DFT results

According to PBEsol, LuMgNO in No. 123 has a mean atomic volume of 11.8 Å3/atom.
According to r2SCAN+D3(BJ), TiZrSSe3 in No. 1 has a mean atomic volume of 23.0 Å3/atom.
At the rVV10 level, L12 TaRh3 in No. 221 (remark: without LO-TO splitting) shows a highest Γ-point phonon frequency of 219 cm^-1.
At the PET-OMAD-S (machine-learned potential) level, CaCuAgIn in F-43m shows a Voigt–Reuss–Hill shear modulus of 18.62 GPa, a Young's modulus (Voigt–Reuss–Hill average) of 50.97 GPa, a c11 of 83.66 GPa, a c12 of 55.05 GPa, a c44 of 22.21 GPa and a Poisson's ratio νH in the Hill approximation of 0.368.